DFT results

Compound  Symmetry  Method  Result
ordered Ge$_{0.125}$Si$_{0.875}$C  Pm, no. 6  DFT-PBEsol  static ε$_r$ 10.7
ordered Hf$_{0.75}$Zr$_{0.25}$S$_2$  P$\bar{4}$2m, no. 111  SevenNet-0+D3(BJ) (machine-learned potential)  formation enthalpy -1.55 eV atom⁻¹
TaWSi$_4$  Cmmm, no. 65  DFT-PBE  DOS near E$_F$ (about ±0.2 eV) 0.239 states/eV per atom
WMo2N3  C2/m  DFT (r2SCAN)  DOS near E$_F$ (about ±0.4 eV) 0.434 states/eV per atom